[one-shot HSE06 on r2SCAN+rVV10 orbitals and geometries] freestanding Hf0.5Zr0.5O2 membrane with (010) faces and 6 cation layers, derived from the antipolar orthorhombic Pbca polymorph, planes indexed in a 10.0 × 5.2 × 5.1 Å lattice, alternating hafnium and zirconium planes, 2 F replacing oxygen at each of 2 site(s) per 51 Å² per face (remark: not checked against measurements): surface energy σ (mean of both faces, relative to the crystal and free HF and H2O at 0 K) = -0.10 J m-2, total energy referenced to the monoclinic (P21/c) bulk crystal and isolated HF and H2O at T = 0 K = 28.0 meV per cation, ΔE_bulk of the parent phase relative to the m-phase (P21/c) = 54.8 meV per cation
[r2SCAN+rVV10] (2×1)-O/W(110) with 1/2 ML of O at 3-fold sites, reaction InMe3 → InMe2* + Me* (dissociative adsorption), cell cross-section 1.13 nm² parallel to the surface (remark: not checked against measurements): adsorption energy prior to reaction, negative for binding = -0.90 eV, reaction energy ΔE, separated reactants → product = -1.89 eV, energy of reaction from isolated reactants to product, at the best site identified = -2.30 eV
[DFT-HSE06] N dangling bond (two Si back-bonds) with Se at the N site, near the polar-face Si3N4/GaN interface, interface 2 between GaN (N face, (000-1)) and amorphous Si3N4, 2.5 Å into the Si3N4 (remark: one site in one model): total spin magnetization in charge state 0 = 0.00 μB, d_min of the Se atom (bond to Si, q = 0) = 2.203 Å, IAO partial charge on Se (charge state 0) = -0.52 e
[DFT-r2SCAN] iridium monosilicide [#62], MnP-type phase, cell edges b < a < c, stretched along [010] with zero transverse and shear stresses (remark: not checked against measurements; in r2SCAN an instability sets in before the peak): engineering strain corresponding to the ideal tensile strength = 26.1 %